DFT results

At the r2SCAN meta-GGA level, neutral V_Cd (site 8 of 8) in Cd4SeTe3 (space group Pm) (32-atom host supercell) shows an average outward movement of the atoms coordinating the defect site of -0.247 Å and a largest atomic shift in the host crystal of 0.346 Å.

At the r2SCAN meta-GGA level, a neutral Zr-on-Sb antisite (5-fold site) in Zr2PdSb3 (space group P-4m2) (24-atom cell) shows an average outward movement of the atoms coordinating the defect site of 0.160 Å and a largest atomic shift in the host crystal of 0.198 Å.

At the r2SCAN meta-GGA level, neutral V_Cs (6-fold site) in Fe2Cs4O5 (space group C2/c) (44-atom host supercell) (remark: not the ground state) shows an average outward movement of the atoms coordinating the defect site of 0.161 Å and a largest atomic shift in the host crystal of 0.552 Å.

According to r2SCAN meta-GGA, a neutral Y vacancy (5-fold site) in Y2FeC2 (space group C2/m) (30-atom cell) has an average outward movement of the atoms coordinating the defect site of 0.157 Å and a largest atomic shift in the host crystal of 0.286 Å.